Simulation summary

When TaIrCu₄ (F4̄3m, #216) is calculated with DFT (LDA), the formation energy is -0.18 eV per atom. When YAl₂BP₄ (Imm2, #44) is calculated with MACE-MPA-0 (machine-learned potential), the formation energy is -0.26 eV per atom. When TaRu (P4/nmm) is calculated with SCAN+rVV10, the formation energy is -0.23 eV per atom. We ran DFT (PBEsol) on Cd₃HgS₂Te₂ (R3m, #160) and found that its formation energy is -0.39 eV per atom.